Computed values

wurtzite AlN alloyed with Ca and Ge at 25% and 25% of the cation sites, respectively (fully relaxed Al$_{24}$Ca$_{12}$Ge$_{12}$N$_{48}$ supercell, one special quasi-random structure) was studied in DFT-LDA (remark: the same calculation in r2SCAN+rVV10 missed its lab check), where its k$_t$^2 equals 8.3 %.

Within HSE06 hybrid DFT, polar orthorhombic (Pca21) ZrO2 with Cd on 9.38% of the cation sites and compensating vacancies on 4.69% of the O sites (stress-free, one quasi-random Zr29Cd3O61 cell) (remark: not checked against measurements; the polar phase is strongly distorted) is found to have a bulk modulus (Voigt–Reuss–Hill average) of 182 GPa and a VRH shear modulus of 77 GPa.